Calculated properties

r2SCAN run on tetragonal intermetallic La₂Pt₄InCd₃ (space group P-4m2) finished: E_f = -0.68 eV atom⁻¹
HSE06 run on Sr2Pd4ZnGe3 (space group P-4m2) finished: density of states N(E) averaged over approximately EF ± 0.2 eV = 0.413 states/eV per atom
PBEsol run on YAu4Ag2 (space group I4/mmm) finished: E_f = -0.39 eV atom⁻¹
HSE06 run on Pb3Sb2O8 (space group C2/m) finished: calculated lowest direct band-gap energy E_dir = 3.343 eV
r2SCAN+SOC run on Sc3Rh2Pt (space group P4/mmm), -2% biaxial strain in the (001) plane (remark: doubtful: the k-mesh, or the interpolation on it, may be too coarse) finished: density of states N(E) averaged over approximately EF ± 0.2 eV = 0.380 states/eV per atom, E_strained − E_unstrained = 10.72 meV atom⁻¹, avg. in-plane stress (+ = tension) = -5.028 GPa
vdW-DF3-opt2 run on tetragonal barium tantalum sulfide BaTa₄S₆ (space group P4/mmm) finished: calculated band-gap energy = 0.00 eV
PET-OMAD-S+D3(BJ) (machine-learned potential) run on rhombohedral lead mercury zinc telluride PbHg₂ZnTe₄ (space group R3m) finished: E_f = -0.07 eV atom⁻¹
HSE03 run on cubic intermetallic HfMnIr₂ (space group Fm-3m) finished: elastic stiffness c44 = 131.1 GPa, maximum local spin moment = 4.349 Bohr magnetons, Voigt-Reuss-Hill Poisson ratio ν_VRH = 0.329, longitudinal sound velocity vl (polycrystalline) = 4.508 km s⁻¹, transverse wave speed cT in a polycrystalline solid = 2.275 km s⁻¹, Debye temperature ΘD from the average sound velocity = 301.7 K
r2SCAN+rVV10 run on Ag3BiO4 (space group I-42m) finished: E_f = -0.35 eV atom⁻¹
HSE06 run on tetragonal intermetallic Ru₂CoPt₄Ti (space group P4/mmm) (remark: not the ground state; doubtful) finished: E_f = -0.55 eV atom⁻¹
HSE06 run on tetragonal TeOCl₄ (space group I4/m) finished: calculated lowest direct band-gap energy E_dir = 2.370 eV
OFR2 run on rhombohedral intermetallic IrSn (space group R-3m) finished: E_f = 0.09 eV atom⁻¹
PBEsol run on tetragonal intermetallic ScPd₂Ni (space group P4/mmm), no spin finished: density of states N(E) averaged over approximately EF ± 0.4 eV = 0.960 states/eV per atom, total energy relative to the FM-initialised calculation = 0.37 meV per Ni atom
PET-OMat-S (machine-learned potential) run on ScGaAl2O6 (space group P-3m1), -3% uniaxial strain along [0001] finished: volume per atom = 10.1 Å³ per atom
r2SCAN+rVV10 run on rhombohedral NbSnS₂Se₂ (space group R3m), at 3 GPa finished: density of states N(E) averaged over approximately EF ± 0.2 eV = 0.637 states/eV per atom
LDA run on TiSHCl (space group R3m) finished: electron effective mass = 1.52 m0